Calculated properties

We ran HSE06-D3(BJ)//r2SCAN+rVV10 with a ωB97M-V cluster correction on the etch step (*O)2Si(OH)2 + H2O(g) → (*O)Si(OH)3 + *OH (H2O breaking the Si-O back bond; once the site has reacted with 1 H2O) on amorphous SiO$_{2}$ surface bearing 1.4 free OH groups per square nanometer (at the Si that starts bonded to O at 1.61, O at 1.62, O at 1.63 and O at 1.63 Å, whose 1.63 Å bond breaks, 1.45 nm² cell) (remark: r2SCAN+rVV10 missed its lab check on barriers; a higher saddle may lie on the way; one patch of a glass that a learned potential made; one site of one small amorphous model; the surface is metastable, as it has a lower form) and found that its forward barrier from the adsorbed state is 1.48 eV, its transition-state energy relative to the separated reactants is 0.89 eV and its backward barrier is 1.08 eV.

We ran PBEsol on HSE06 geometries on a substitutional nitrogen atom paired with a substitutional gallium atom in diamond-cubic Ge (at the measured lattice, charge -1, spin 1/2, about C3v symmetry, nucleus: Ge with 4 Ge at 2.44 to 2.50 Å, 2.5 Å from the atom with the most spin, mean of 6 alike) (remark: the cell is far too small for this state; sensitive to the k-mesh) and found that its spin-up minus spin-down electron count in the atom's Voronoi cell is 0.017 electrons.

We ran r2SCAN on HSE06 geometries on a substitutional bismuth atom in diamond cubic Si (Fd$\bar{3}$m) (charge 0, spin 1/2, about Td symmetry, nucleus: Si with 3 Si at 2.33 Å and 1 Bi at 2.63 Å, with the most spin, mean of 4 alike) (remark: the cell is far too small for this state) and found that its spin-up minus spin-down electron count in the atom's Voronoi cell is 0.054 electrons.

We ran CCSD(T)//ωB97X-D3(BJ) on the gas-phase dissociative ionization e⁻ + ZrCl3(OEt) → ZrCl2(OEt) + Cl⁺ + 2 e⁻ (remark: not checked against measurements) and found that its thermodynamic threshold (T = 0 K) is 17.90 eV.

When a gain peak (mostly the scissor of CH2 bonded to C and two Mo) in the infrared difference spectrum (after less before, reacting groups only, field normal to the surface, 20 cm-1 line width) of the step Et* → CH2=CH2* + H* (earlier: Et is adsorbed alone) on clean (110) surface of molybdenum (1.1 nm² cell) is calculated with r2SCAN+rVV10 (remark: such values missed their lab check in r2SCAN+rVV10; the product may have lower forms), the harmonic frequency ω is 1394 cm^-1.

We ran DFT-r2SCAN on an O atom (neighbours Ga at 1.82 Å (which has 4 O), Zn at 1.94 Å (4 O), In at 2.16 Å (3 O); 3.03 Å from the defect) at an O vacancy (charge +1; the missing O was bonded to 2 In and 1 Zn; nearest metals In at 2.1 Å, Zn at 2.4 Å, Zn at 2.8 Å, Zn at 3.7 Å and Ga at 4.0 Å) in low-density amorphous InGaZnO$_{4}$ (4.75 g/cm³) (remark: not checked against measurements; a learned potential made the glass; this form is never the stable one in HSE06) and found that its ¹⁷O isotropic hyperfine coupling constant is -89.0 MHz, its smallest-magnitude principal component of the oxygen-17 hyperfine interaction is -76.0 MHz, its intermediate-magnitude principal value of the ¹⁷O hyperfine tensor is -76.0 MHz and its largest-magnitude principal value of the ¹⁷O hyperfine tensor is -114 MHz.

We ran DFT-r2SCAN on a platinum-on-aluminum substitution in cubic ordered Ga$_{0.25}$Al$_{0.75}$P (P$\bar{4}$3m) (an ordered alloy) (remark: this charge state isn't settled) and found that its d$_{NN}$(Pt–P) at q = +1 is 2.33 Å, its Pt displacement from the ideal lattice site, charge state +1 is 0.08 Å, its d$_{NN}$(Pt–P) at q = 0 is 2.33 Å, its Pt displacement from the ideal lattice site, charge state 0 is 0.15 Å, its d$_{NN}$(Pt–P) at q = -1 is 2.35 Å and its Pt displacement from the ideal lattice site, charge state -1 is 0.12 Å.

We ran LAK on r2SCAN geometries on an O atom (neighbours Ga at 1.81 Å (which has 4 O), Zn at 1.95 Å (4 O), Zn at 1.95 Å (4 O); 3.22 Å from the defect) at an O vacancy (charge 0; the missing O was bonded to 1 Ga and 3 Zn; nearest metals Zn at 1.4 Å, Zn at 1.8 Å, Zn at 1.9 Å, Ga at 3.0 Å and Zn at 3.4 Å) in gallium zinc oxide (amorphous, 1 Ga per 5 Zn) (remark: such values missed their lab check; a learned potential made the glass; includes a lasting rearrangement of the glass; the sign means little, as η is near 1) and found that its ¹⁷O quadrupolar coupling constant C_Q is 5.10 MHz and its quadrupole asymmetry parameter η is 0.99.

We ran DD-PBE0 on HSE06 geometries on N on O's site next to interstitial H in hexagonal La2O3 (P-3m1) (charge +1, spin 1/2, on the O site with 6 La at a mean 2.73 Å, about C1 symmetry, nucleus: La with 6 O at 2.31 to 2.79 Å and 1 N at 2.80 Å, 2.8 Å from the atom with the most spin) (remark: this charge is never the stable one; the isotropic part lacks core polarization) and found that its ¹³⁹La Fermi contact hyperfine coupling is 5.65 MHz and its lanthanum-139 axial hyperfine parameter b (with A∥ = a + 2b) is 12.9 MHz.

When a nitrogen-on-oxygen substitution in anatase (O$_{2}$Ti) (net spin 1 μB at charge +2 and 0 μB at charge +1, in a metastable form at charge +1) is calculated with DFT-HSE06 (remark: one charge is never the lowest (negative U); it has rearranged away from the named sites; a lower electronic state was found; one vibration describes it poorly; such barriers missed their lab check, and real ones can be far lower), the classical e⁻ capture barrier (CCD curve crossing, q$_{initial}$ = +2) is 0.07 eV and the nonradiative electron capture barrier in the Marcus approximation, charge state +2 before capture is 0.05 eV.

When an O vacancy (charge -1; spin moment 1 μB; 0.6 Å into the amorphous SiO2 from the interface; nearest its centre are Si at 1.3 Å, Hf at 2.0 Å and O at 2.3 Å) in a stack of monoclinic HfO2(001) on amorphous SiO2 is calculated with PBEsol on HSE06 geometries (remark: atoms' shifts narrowly missed their lab check; one small model of the interface), the initial-state Si 2p binding energy shift due to the defect, for a single atom 1.3 Å from the defect centre is -0.95 eV, the initial-state Hf 4f binding energy shift due to the defect, for a single atom 2.0 Å from the defect centre is -0.69 eV, the initial-state O 1s binding energy shift due to the defect, for a single atom 2.3 Å from the defect centre is -0.78 eV, the initial-state O 1s binding energy shift due to the defect, for a single atom 2.6 Å from the defect centre is -0.46 eV, the defect-induced ΔE$_{B}$(O 1s) (initial state, one atom 2.7 Å from the defect center, 3rd highest of 3 distinct values there) is -0.62 eV and the defect-induced O 1s BE shift without final-state effects (one atom 2.7 Å from the defect center, 2nd highest signed value of the 3 site types there) is -0.37 eV.

When the copper interstitial paired with an aluminum-on-hafnium substitution in monoclinic HfO$_{2}$ (charge +1, spin 1/2, about C1 symmetry, nucleus: O with 1 Cu at 1.95 Å and 3 Hf at 2.14 to 2.23 Å, 1.95 Å from the atom with the most spin) is calculated with DFT-HSE06, the ¹⁷O isotropic hyperfine coupling constant is -38.7 MHz, the uniaxial hyperfine constant b of the oxygen-17 nucleus (A∥ = a + 2b) is -15.0 MHz, the e²qQ/h for ¹⁷O is -3.11 MHz, the η is 0.81, the spin-up minus spin-down electron count in the atom's Voronoi cell is 0.082 electrons and the s contribution to the site's PAW-sphere spin magnetisation is 0.005 electrons.